DFT results

[r²SCAN] KHS (space group Cmcm), (100) surface, 9.3 Å film: electron affinity = 0.98 eV
[PBEsol] Zn3Ru6VNb2 (space group No. 71): DOS within ~0.4 eV of EF = 0.808 states/eV per atom, G_VRH = 86.06 GPa, Young's modulus (Voigt–Reuss–Hill average) = 231.1 GPa, highest phonon frequency at q = 0 for the cell used in the calculation = 255.6 cm⁻¹, ΔE_mix vs. Fm-3m NbRu2Zn and Fm-3m VRu2Zn = 3.013 meV/atom, VRH Poisson's ratio = 0.343
[LDA] Nb2CSe2, P_C defect in a sheet, 1 in every 9 substituted (remark: doubtful: it includes the strain energy of another functional's geometry): substitution energy = 0.26 eV
[PET-OMat-S (machine-learned potential)] FeZr5HfAs2 (space group No. 38): cell volume per atom = 19.3 Å³ per atom
[HSE06] L12 Rh3Ta (space group No. 221), (111) slab, thickness t = 13.3 Å: electron work function = 4.82 eV
[r²SCAN+D3(BJ)] BiSbSe2Te (space group No. 160), ultrathin sheet, 1 monolayer: mean nearest-neighbor separation = 2.896 angstrom, vertical height h between the lowest and highest atoms = 7.219 angstrom, a = 4.155 angstrom
[PBEsol] Co2NbB2 (space group No. 36), (010) slab, thickness t = 4.7 Å: DOS within ~0.2 eV of EF = 0.832 states/eV per atom
[SG4] Zn7Mg2Sr3 (space group No. 12): DOS within ~0.4 eV of EF = 0.516 states/eV per atom
[r²SCAN+SOC] Al3Pd2Sc3Si (space group No. 157), Ag_Pd defect, 1 in every 12 substituted (remark: doubtful: it includes the strain energy of another functional's geometry): substitution energy = 1.56 eV
[HISS] Ca2ZnGa6 (space group C2/m), (110) surface, 15.1 Å film: electron work function = 3.32 eV
[HSE06] Al3As2Sb (space group No. 31), (010) slab, thickness t = 12.4 Å: theoretical minimum direct energy gap = 1.787 eV
[r²SCAN] InAu3Ag2 (space group No. 5): DOS within ~0.4 eV of EF = 0.297 states/eV per atom, ΔE_mix vs. R32 Ag5In and R32 Au5In = -50.12 meV/atom